According to B3LYP-D4/C-PCM, the fourth transition state in the aqueous cleavage of the Si-Ge bond of SiH2(GeH3)-GeH3 (a cluster model of SiGe) by F⁻ (3 further explicit waters, etchant at 1 mol/L, associative path; at this point: H transfer) has an internuclear distance of the scissile Si–Ge bond to the leaving group of 4.232 Å and a magnitude of the imaginary vibrational frequency of 1262 cm⁻¹.

At the r2SCAN on r2SCAN+rVV10 geometries level, a free-standing (100) film of 6 cation layers cut from antipolar orthorhombic (Pbca) Hf0.5Zr0.5O2 (indexed on a 10.0 × 5.2 × 5.1 Å cell, Hf and Zr in alternate planes, at +3% biaxial strain, bare) (remark: not checked against measurements) shows a surface energy (mean of both faces, relative to the equally strained crystal) of 1.79 J/m2, an energy with respect to strain-free monoclinic bulk (P21/c) of 631.0 meV per cation, a ΔE$_{bulk}$ of the parent crystal at the same strain vs. the strain-free m-phase (P21/c) of 107.8 meV per cation and an absolute value of the vacuum-level discontinuity across the film of 0.00 eV.

According to rev-vdW-DF2, one chlorine atom incorporated on the cobalt sublattice of CoSi at 4.3 Å below the Co/Si-terminated (100) face (remark: this method missed its lab check on pure metals; the clean slab may be magnetic; metastable, as a structure with a displaced host atom lies lower) has a substitution energy with Cl referenced to HCl(g) − ½ H$_2$(g) and Co to ferromagnetic bulk Co of 6.35 eV.

According to r2SCAN + a Boltzmann size-effect model, Ni$_2$In$_3$ [P-3m1, No. 164] ((10-11) single crystal, in-plane transport perpendicular to [-12-10], fully diffuse surface scattering (p = 0)) (remark: not checked against measurements; its bulk resistivity comes from a calculation that missed its lab check) has a resistivity at 295 K for a film thickness of 5 nm of 29.8 uOhm cm, a resistivity at 295 K for a film thickness of 10 nm of 19.7 uOhm cm and a resistivity at 295 K for a film thickness of 20 nm of 14.2 uOhm cm.

At the DD-r2SCAN level, the complex formed by a substitutional As impurity and a substitutional B impurity in germanium-I (lowest-energy configuration for each charge state) shows a lowest principal value of the force dipole tensor at defect charge q = 0 (positive when it dilates the crystal) of -9.8 eV, a second-largest principal component of the elastic dipole tensor for charge state 0 (positive if the defect expands the lattice) of -9.8 eV and a highest principal component of the elastic dipole tensor, P$_{max}$ (charge state 0, positive for expansion of the host) of -9.5 eV.

At the r²SCAN level, Mn at the Σ19 (331)[1-10] symmetric tilt grain boundary in fcc Cu (one solute atom per 1.11 nm²) (remark: only its sign was checked against measurements) shows a free-surface minus interface segregation energy per solute atom (Rice-Wang, negative = embrittling), with the most stable site on either fracture surface of 0.05 eV and a change in ideal work of separation per area, solute in its most stable free-surface site on either side of 0.01 J/m2.

According to transition-state theory on optB88-vdW//r2SCAN+rVV10, the reaction N-H* + Ru(tmm)(CO)3 → N-Ru(CO)3(tmm·H)* (Ru(tmm)(CO)3 = tricarbonyl(trimethylenemethane)ruthenium) at a full inhibitor layer of benzotriazole (bound by benzotriazole + NH2* → C6H4N3* + NH3; 3.4 per nm²), less one molecule per cell, on a-Si$_3$N$_4$ with 4.3 NH$_2$/nm² and 4.3 NH/nm² (surface cell area 1.16 nm², p = 10 Pa) (remark: not checked against measurements; from a constrained structure, not a true saddle; its edge-sharing tetrahedra may be unusually reactive; one patch of a glass that a learned potential made; the slab has a lower form; the true top may be higher; with estimated vibrations) has a common logarithm of the forward reaction rate coefficient (per second, from the adsorbed state) at 250 °C of 0.9.

According to r2SCAN+rVV10, 4-atom Au cluster on the Al(111) surface (adsorption only, no surface reaction) (remark: this method missed its lab check; a larger cell may hold a lower, longer shape) has an energy of the heaped or upright form less the flat-lying form of 0.72 eV.

According to ωB97X-D3(BJ), gaseous YBr3⁻ (doublet, anion of: yttrium tribromide) has a zero-point energy of 0.050 eV.

According to PBE0-D3(BJ), the gas-phase reaction ScCp2H → ScCp2 + H has a Sc-L bond length in the reactant (L = leaving ligand, bound through H) of 1.828 Å, a total Mayer-Wiberg bond order to the leaving ligand of 0.76, a relaxed force constant of the bond that breaks of 129 N/m, a Bader charge of the leaving ligand in the reactant of -0.61 e and a vertical electronic dissociation energy (unrelaxed fragments) of 297 kJ mol⁻¹.

At the r²SCAN level, the (111) zinc sulfide surface [F-43m, No. 216] (18.7 Å thick slab, stepped cut, 7.63 × 7.63 Å surface cell, γ = 60°, Zn atom 1.45 Å below the topmost atom on one of the two faces) (remark: may depend on the slab's thickness) shows a Bader charge of 1.01 e and a d$_{min}$(Zn-S) of 2.367 Å.

According to r2SCAN+rVV10, Pd_3 on Si(111) terminated with 1 ML CH$_3$, counted as one CH$_3$ per top Si atom (lowest total energy among the structures sampled, no cluster-surface reaction) (remark: this method missed its lab check; may include a change of the surface itself; an atom lies within the surface; includes the cost of raising sunken adatoms to the surface; rests on an intact structure that is metastable against reacting with the surface) has an energy gain per atom on clustering of isolated adatoms (positive if clustering is favorable) of -1.56 eV.